formula, system, method, remark, formation energy w.r.t. CH4(g) + H2(g) [eV], change in adsorption energy relative to the clean surface (positive = weaker binding) [eV]
cyclo[CCHCHCHCHCH] adsorbed on Mo(321) precovered with 7.2 C per nm², slab area 1.11 × 10⁻¹⁴ cm² per cell, r²SCAN+rVV10//rev-vdW-DF2, "the same calculation in rev-vdW-DF2 missed its lab check on clean surfaces; the surface itself rearranges; the layer rearranges into a higher form than its reference, and a lower one may exist", 5.72, 0.60